Computed values

When GaInScY (P4mm, no. 99) is calculated with r2SCAN, the quadrupole coupling size (Ga) is 0.301 MHz and the highest NQR line (Ga) is 0.151 MHz. We ran r2SCAN on AuPdScZr (Pmm2, no. 25) and found that its quadrupole coupling size (Zr) is 4.68 MHz and its highest NQR line (Zr) is 1.29 MHz. When CsRbPdH2 (R3m) is calculated with r2SCAN+rVV10, the quadrupole coupling size (Rb) is 5.43 MHz and the highest NQR line (Rb) is 2.72 MHz. When Br$_{2}$Cl$_{2}$Pu (Cmmm, no. 65) is calculated with r2SCAN+rVV10, the quadrupole coupling size (Cl) is 8.22 MHz and the highest NQR line (Cl) is 4.58 MHz. We ran r2SCAN+U on Ca$_{2}$LaMoO$_{6}$ (P2$_{1}$/c, no. 14) and found that its quadrupole coupling size (La) is 67.8 MHz, its highest NQR line (La) is 14.0 MHz, its field gradient Vzz (Mo) is 4.92 ×10²¹ V/m², its field gradient's asymmetry (Mo) is 0.77, its quadrupole coupling size (Mo) is 2.62 MHz and its highest NQR line (Mo) is 0.719 MHz. We ran r2SCAN on Sr2RuRhSi2 (P-4m2) and found that its quadrupole coupling size (Ru) is 51.4 MHz, its highest NQR line (Ru) is 15.4 MHz, its field gradient Vzz (Rh) is 5.52 ×10²¹ V/m², its field gradient's asymmetry (Rh) is 0.00, its field gradient Vzz (Si) is 1.69 ×10²¹ V/m² and its field gradient's asymmetry (Si) is 0.87. When O$_{4}$VZr (C2/m, no. 12) is calculated with r2SCAN+U, the quadrupole coupling size (V) is 6.97 MHz and the highest NQR line (V) is 1.45 MHz. We ran r2SCAN on BiKO$_{2}$ (C2/c, no. 15) and found that its quadrupole coupling size (Bi) is 649 MHz, its highest NQR line (Bi) is 101 MHz, its field gradient Vzz (O) is 7.68 ×10²¹ V/m², its field gradient's asymmetry (O) is 0.43, its quadrupole coupling size (O) is 4.75 MHz and its highest NQR line (O) is 1.38 MHz. When Au$_{3}$Bi$_{4}$Gd$_{3}$ (I$\bar{4}$3d, no. 220) is calculated with r2SCAN+rVV10, the quadrupole coupling size (Bi) is 441 MHz and the highest NQR line (Bi) is 73.4 MHz. We ran r2SCAN on Sr2Rh4Ge3Sb (P-4m2) and found that its quadrupole coupling size (Sb) is 243 MHz and its highest NQR line (Sb) is 72.8 MHz. We ran r2SCAN on La$_{2}$N$_{5}$NbTi (Cmc2$_{1}$, no. 36) and found that its quadrupole coupling size (Nb) is 63.2 MHz and its highest NQR line (Nb) is 9.86 MHz. We ran r2SCAN on Cu$_{2}$ScZn$_{5}$ (Immm, no. 71) and found that its quadrupole coupling size (Cu) is 17.4 MHz and its highest NQR line (Cu) is 8.78 MHz. When LiBF$_{4}$·H$_{2}$O (Pnna, no. 52) is calculated with r2SCAN, the quadrupole coupling size (O) is 9.01 MHz and the highest NQR line (O) is 2.46 MHz. We ran r2SCAN+rVV10 on SrBr$_{2}$·6H$_{2}$O (P321, no. 150) and found that its quadrupole coupling size (Br) is 43.9 MHz and its highest NQR line (Br) is 22.0 MHz. We ran r2SCAN on AlCuVZn (P4mm, no. 99) and found that its quadrupole coupling size (Cu) is 8.97 MHz, its highest NQR line (Cu) is 4.49 MHz, its field gradient Vzz (Zn) is -1.46 ×10²¹ V/m², its field gradient's asymmetry (Zn) is 0.00, its quadrupole coupling size (Zn) is 4.31 MHz and its highest NQR line (Zn) is 1.29 MHz. We ran r2SCAN on Co$_{2}$Ti$_{2}$Zn (P4/mbm, no. 127) and found that its quadrupole coupling size (Co) is 39.2 MHz, its highest NQR line (Co) is 8.39 MHz, its field gradient Vzz (Zn) is 8.48 ×10²¹ V/m², its field gradient's asymmetry (Zn) is 0.00, its quadrupole coupling size (Zn) is 25.0 MHz and its highest NQR line (Zn) is 7.50 MHz. When Tl2SnGeI6 (P4mm) is calculated with r2SCAN+rVV10, the quadrupole coupling size (Ge) is 25.1 MHz and the highest NQR line (Ge) is 4.18 MHz. We ran r2SCAN+rVV10 on Bi2AsSe (R-3m) and found that its quadrupole coupling size (As) is 30.7 MHz, its highest NQR line (As) is 15.4 MHz, its field gradient Vzz (Se) is 8.87 ×10²¹ V/m² and its field gradient's asymmetry (Se) is 0.00. We ran r2SCAN on Hf3Ti3CoTe2 (P-62m) and found that its quadrupole coupling size (Ti) is 28.9 MHz, its highest NQR line (Ti) is 5.68 MHz, its field gradient Vzz (Co) is 6.40 ×10²¹ V/m², its field gradient's asymmetry (Co) is 0.00, its quadrupole coupling size (Co) is 65.0 MHz and its highest NQR line (Co) is 13.9 MHz. We ran r2SCAN on Al$_{6}$MgZn$_{2}$ (C2/m, no. 12) and found that its quadrupole coupling size (Zn) is 1.53 MHz and its highest NQR line (Zn) is 0.460 MHz. We ran r2SCAN on GeTi$_{2}$ (I4/mcm, no. 140) and found that its quadrupole coupling size (Ge) is 57.5 MHz and its highest NQR line (Ge) is 9.59 MHz. When K$_{2}$O$_{12}$Os$_{3}$Ru (C2, no. 5) is calculated with r2SCAN, the quadrupole coupling size (Ru) is 10.2 MHz and the highest NQR line (Ru) is 2.72 MHz. We ran r2SCAN on NbSb$_{2}$Sn$_{2}$Ti (P4mm, no. 99) and found that its quadrupole coupling size (Nb) is 60.3 MHz, its highest NQR line (Nb) is 10.1 MHz, its field gradient Vzz (Sn) is -15.6 ×10²¹ V/m² and its field gradient's asymmetry (Sn) is 0.00. When Mn$_{2}$TaZr (P4/mmm, no. 123) is calculated with r2SCAN, the quadrupole coupling size (Ta) is 223 MHz, the highest NQR line (Ta) is 47.8 MHz, the field gradient Vzz (Mn) is 0.53 ×10²¹ V/m², the field gradient's asymmetry (Mn) is 0.00, the quadrupole coupling size (Mn) is 4.24 MHz and the highest NQR line (Mn) is 1.27 MHz. When BiCu2AlS4 (I-42m) is calculated with r2SCAN, the quadrupole coupling size (Cu) is 2.24 MHz, the highest NQR line (Cu) is 1.12 MHz, the field gradient Vzz (Al) is -1.01 ×10²¹ V/m², the field gradient's asymmetry (Al) is 0.00, the quadrupole coupling size (Al) is 3.57 MHz and the highest NQR line (Al) is 1.07 MHz. When K3Ca2TaO6 (C2/m) is calculated with r2SCAN, the quadrupole coupling size (Ta) is 635 MHz and the highest NQR line (Ta) is 136 MHz. When Sr(BrO$_{3}$)$_{2}$·H$_{2}$O (C2/c, no. 15) is calculated with r2SCAN, the quadrupole coupling size (H) is 0.265 MHz, the highest NQR line (H) is 0.206 MHz, the field gradient Vzz (Br) is -45.9 ×10²¹ V/m², the field gradient's asymmetry (Br) is 0.06, the quadrupole coupling size (Br) is 343 MHz and the highest NQR line (Br) is 172 MHz. When GdTiO3Cl (C2/m) is calculated with r2SCAN, the quadrupole coupling size (Ti) is 23.0 MHz, the highest NQR line (Ti) is 4.82 MHz, the field gradient Vzz (Cl) is 1.02 ×10²¹ V/m², the field gradient's asymmetry (Cl) is 0.99, the quadrupole coupling size (Cl) is 2.01 MHz and the highest NQR line (Cl) is 1.16 MHz. We ran r2SCAN on Sc3O2N (Immm) and found that its quadrupole coupling size (N) is 0.301 MHz and its highest NQR line (N) is 0.280 MHz. We ran r2SCAN on Ba$_{2}$H$_{2}$O$_{34}$PdS$_{10}$ (P$\bar{1}$, no. 2) and found that its quadrupole coupling size (H) is 0.175 MHz and its highest NQR line (H) is 0.139 MHz. We ran r2SCAN on AlCuGa$_{2}$Ir$_{2}$Ti$_{3}$ (Amm2, no. 38) and found that its quadrupole coupling size (Ga) is 25.7 MHz, its highest NQR line (Ga) is 13.7 MHz, its field gradient Vzz (Al) is 1.91 ×10²¹ V/m², its field gradient's asymmetry (Al) is 0.69, its quadrupole coupling size (Al) is 6.78 MHz and its highest NQR line (Al) is 1.89 MHz. When Ga$_{4}$LaRh$_{2}$Sr (Amm2, no. 38) is calculated with r2SCAN, the quadrupole coupling size (La) is 46.8 MHz and the highest NQR line (La) is 9.80 MHz.